DFT results

Task: estimate the r²SCAN result for orthorhombic ordered Mg0.2Cd0.4Zn0.4S (Imm2) ((001) plane strained biaxially by +0.5%).
Answer: lowest optical phonon frequency at Γ (imaginary shown as negative) 43.93 cm-1

Q: What does PBEsol give for tetragonal Pt2Au (I4/mmm)?
A: The lowest optical phonon frequency at Γ (imaginary shown as negative) is 86.58 cm-1.

Q: What does MACE-MPA-0 (machine-learned potential) give for cubic Pd3Al (Pm-3m)?
A: The lowest optical phonon frequency at Γ (imaginary shown as negative) is 110.4 cm-1.

Q: What does PBEsol give for ZnAl4As4S (R3m) (+1.6% biaxial strain in the (0001) plane)?
A: The lowest optical phonon frequency at Γ (imaginary shown as negative) is 50.21 cm-1.

Task: estimate the rVV10 result for ScSiTe3 (P-31m).
Answer: lowest optical phonon frequency at Γ (imaginary shown as negative) 54.12 cm-1

Task: estimate the PET-OMat-S (machine-learned potential) result for trigonal Li3CeBi2 (P-3m1) ((10-10) plane strained biaxially by -1.5%).
Answer: lowest optical phonon frequency at Γ (imaginary shown as negative) 62.45 cm-1

Q: What does HSE06 give for tetragonal Ni2AuCu3 (P4/mmm)?
A: The lowest optical phonon frequency at Γ (imaginary shown as negative) is 93.08 cm-1.

Q: What does r²SCAN give for stannite Cu2MnSnSe4 (I-42m) (+2% biaxial strain in the (001) plane)?
A: The lowest optical phonon frequency at Γ (imaginary shown as negative) is 55.32 cm-1.

Task: estimate the r²SCAN result for cubic MgYAuGa (F-43m) (uniaxial [110] strain of -1%).
Answer: lowest optical phonon frequency at Γ (imaginary shown as negative) 81.49 cm-1

Task: estimate the vdW-DF-cx result for rhombohedral LaBr2 (R3m).
Answer: lowest optical phonon frequency at Γ (imaginary shown as negative) 95.93 cm-1

Q: What does PBEsol give for BaMgGa2Al (I-4m2)?
A: The lowest optical phonon frequency at Γ (imaginary shown as negative) is 94.37 cm-1.

Task: estimate the r²SCAN result for tetragonal ordered Si0.875Sn0.125 (I-42m).
Answer: lowest optical phonon frequency at Γ (imaginary shown as negative) 117.4 cm-1, lattice thermal conductivity (κxx + κyy + κzz)/3 at 300 K 42.51 W/m·K, phonon thermal conductivity perpendicular to the c-axis at 300 K 44.37 W/m·K, lattice contribution to the c-axis thermal conductivity at 300 K 38.79 W/m·K and average κL at 300 K (isotopically pure) 46.39 W/m·K